Calculated properties

hexagonal Ba2PtCuSb2 (P-6m2) was studied in HSE06 hybrid DFT (remark: doubtful: it includes the strain energy of another functional's geometry), where its ΔEf equals -1.00 eV atom⁻¹. Within DFT (PBEsol), tetragonal TaNbWMo (P4/nmm) is found to have a mean atomic volume of 16.4 A^3/atom. Within DFT (PBEsol), trigonal AcRuCoO6 (P-31m) (remark: doubtful) is found to have a mean atomic volume of 12.9 A^3/atom. Within DFT-LDA, trigonal HgZn2S2Se (P3m1) is found to have a K0 of 72 GPa.